Simulation summary

Sn at the Ga position (Sn<sub>Ga</sub>) (site 1 of 2) in Al3 As8 Ga2 In3 (space group Cm) (substituted fraction x = 1/6) was studied in OFR2 (remark: doubtful: it includes the strain energy of another functional's geometry), where its ΔE<sub>sub</sub> equals 1.06 eV.